| Compound | Space group | Method | Result |
|---|---|---|---|
| Ba₂MgAu₃Ga₄ | P4̄m2, No. 115 | r²SCAN | imaginary dielectric function ε_2 (interband only) at 3 eV 9.3; imaginary dielectric function ε_2 (interband only) at 5 eV 5.9 |
| YScZn6 | P4/mmm | r²SCAN | imaginary dielectric function ε_2 (interband only) at 3 eV 20; imaginary dielectric function ε_2 (interband only) at 5 eV 7.0 |
| Y₄ZrAl₅ | P4/mmm, No. 123 | r²SCAN | imaginary dielectric function ε_2 (interband only) at 0.5 eV 19; imaginary dielectric function ε_2 (interband only) at 0.75 eV 20; imaginary dielectric function ε_2 (interband only) at 1 eV 25; imaginary dielectric function ε_2 (interband only) at 1.25 eV 30; imaginary dielectric function ε_2 (interband only) at 1.5 eV 35; imaginary dielectric function ε_2 (interband only) at 2 eV 29 |
| ScTiGe | I4/mmm | r²SCAN | imaginary dielectric function ε_2 (interband only) at 3 eV 12; imaginary dielectric function ε_2 (interband only) at 5 eV 8.9 |
| La6Cu5Al | Cmmm | r²SCAN | imaginary dielectric function ε_2 (interband only) at 0.5 eV 76; imaginary dielectric function ε_2 (interband only) at 0.75 eV 43; imaginary dielectric function ε_2 (interband only) at 1 eV 29; imaginary dielectric function ε_2 (interband only) at 1.25 eV 23; imaginary dielectric function ε_2 (interband only) at 1.5 eV 22; imaginary dielectric function ε_2 (interband only) at 2 eV 17 |
| Mg₃In₄ | Cmmm, No. 65 | r²SCAN | imaginary dielectric function ε_2 (interband only) at 3 eV 6.4; imaginary dielectric function ε_2 (interband only) at 5 eV 1.3 |
| La₃Mg₄Rh₄ | Immm, No. 71 | r²SCAN | imaginary dielectric function ε_2 (interband only) at 3 eV 13; imaginary dielectric function ε_2 (interband only) at 5 eV 5.6 |
| Au6InO8Cl | Fm-3m | r²SCAN | imaginary dielectric function ε_2 (interband only) at 0.5 eV 21; imaginary dielectric function ε_2 (interband only) at 0.75 eV 7.3; imaginary dielectric function ε_2 (interband only) at 1 eV 2.5; imaginary dielectric function ε_2 (interband only) at 1.25 eV 1.5; imaginary dielectric function ε_2 (interband only) at 1.5 eV 1.5; imaginary dielectric function ε_2 (interband only) at 2 eV 1.5 |
| Co₄InGe₆ | I4̄2m, No. 121 | r²SCAN | imaginary dielectric function ε_2 (interband only) at 3 eV 19; imaginary dielectric function ε_2 (interband only) at 5 eV 15 |
| CaNi₄Si₄ | I4/m, No. 87 | r²SCAN | imaginary dielectric function ε_2 (interband only) at 0.5 eV 7.6; imaginary dielectric function ε_2 (interband only) at 0.75 eV 6.1; imaginary dielectric function ε_2 (interband only) at 1 eV 7.5; imaginary dielectric function ε_2 (interband only) at 1.25 eV 9.6; imaginary dielectric function ε_2 (interband only) at 1.5 eV 14; imaginary dielectric function ε_2 (interband only) at 2 eV 22 |
| Sc2RhAl3 | R-3m | r²SCAN | imaginary dielectric function ε_2 (interband only) at 3 eV 9.6; imaginary dielectric function ε_2 (interband only) at 5 eV 8.3 |
| ScCoIr₂B | P4/mmm, No. 123 | r²SCAN | imaginary dielectric function ε_2 (interband only) at 0.5 eV 6.8; imaginary dielectric function ε_2 (interband only) at 0.75 eV 8.6; imaginary dielectric function ε_2 (interband only) at 1 eV 14; imaginary dielectric function ε_2 (interband only) at 1.25 eV 17; imaginary dielectric function ε_2 (interband only) at 1.5 eV 17; imaginary dielectric function ε_2 (interband only) at 2 eV 15 |
| Ta3RhBe8 | P3m1 | r²SCAN | imaginary dielectric function ε_2 (interband only) at 3 eV 17; imaginary dielectric function ε_2 (interband only) at 5 eV 8.5 |
| Ca₂Pd₅In | I4/mmm, No. 139 | r²SCAN | imaginary dielectric function ε_2 (interband only) at 0.5 eV 25; imaginary dielectric function ε_2 (interband only) at 0.75 eV 20; imaginary dielectric function ε_2 (interband only) at 1 eV 32; imaginary dielectric function ε_2 (interband only) at 1.25 eV 42; imaginary dielectric function ε_2 (interband only) at 1.5 eV 26; imaginary dielectric function ε_2 (interband only) at 2 eV 20 |
| YAgAl₄Ge₂ | R3̄m, No. 166 | r²SCAN | imaginary dielectric function ε_2 (interband only) at 0.5 eV 24; imaginary dielectric function ε_2 (interband only) at 0.75 eV 14; imaginary dielectric function ε_2 (interband only) at 1 eV 13; imaginary dielectric function ε_2 (interband only) at 1.25 eV 13; imaginary dielectric function ε_2 (interband only) at 1.5 eV 15; imaginary dielectric function ε_2 (interband only) at 2 eV 22 |
| In5Sn | C2/m | r²SCAN | imaginary dielectric function ε_2 (interband only) at 3 eV 5.3; imaginary dielectric function ε_2 (interband only) at 5 eV 1.3 |